Simulation summary

According to r2SCAN, K at an interstitial site (K_i) in HfZrO4 (P21) (an ordered alloy) (remark: this charge state isn't settled) has a Bader charge of the K atom (defect charge -1) of 0.70 e, a Bader charge of the K atom (defect charge -4) of 0.67 e and a Bader charge of the K atom (defect charge -5) of 0.67 e.
According to r2SCAN+rVV10, K at an interstitial site (K_i) in In4AsP3 (P-43m) (an ordered alloy) has a Bader charge of the K atom (defect charge +1) of 0.65 e.